Simulation summary

formula & space group & system & theory & result \\
\hline
Cs$_2$Pt$_3$Se$_4$ & Fmmm & - & r2SCAN & κ$_L$ along the highest-κ direction at room temperature (r2SCAN, BTE) 2.74 W/(m K) \\
Ni$_4$SnAs$_3$ & Imm2 & - & r2SCAN & cell volume per atom 15 A^3/atom \\
Bi$_2$Mg$_4$O$_9$ & P$\bar{3}$c1 & - & phonons at Γ and the response to a field (r2SCAN) & DC dielectric constant specified in the AMSET settings 11.1; effective phonon energy for polar optical scattering 69 meV \\
LiAlO2 & P41212 & (100) surface & r2SCAN & specific surface energy 1.5 J m⁻² \\
SrCu$_2$O$_2$ & I4$_1$/amd & - & AMSET (on r2SCAN+U's bands) & electron mobility (μ$_e$) in the PD 9.4 cm²/Vs; μ$_h$ (photodiode) 3.8 cm²/Vs \\
D022 NbAl$_3$ & - & - & r2SCAN & heat of formation -0.5 eV/atom \\
FeAs2 & Pnnm & (101) surface, no spin & r2SCAN & specific surface energy 1.4 J m⁻² \\
Sc$_2$ZnGe$_2$ & P4/mbm & (301) face & r2SCAN & specific surface energy 1.3 J m⁻² \\